| compound | symmetry | functional | remark | ω_max(Γ) [cm-1] |
|---|---|---|---|---|
| TaRu5Si4 | P4/mmm | PET-MAD-S 1.6 (machine-learned potential) | without LO-TO splitting | 432 |